PBEsol run on HfTa2Nb2 in P-1 finished: atomic volume = 18.3 Å^3/atom
EV93 run on CdSb2 in Pna21 finished: effective mass of electrons = 0.14 m_e
r²SCAN run on RbK2LaCl6 in R3, uniaxial strain ∥ [0001]: +1.5% finished: unit-cell parameter a = 7.801 angstrom, crystal density = 2.358 g/cm³, mean distance to the closest neighbouring atom = 2.911 angstrom, smallest first-neighbour distance of chlorine = 2.806 angstrom, longest Cl–neighbour distance in the first coordination sphere = 3.225 angstrom, avg. transverse strain εT = -0.441 %
PBEsol run on BaMg5P4 in P-3m1 finished: ΘD (elastic) = 392.2 K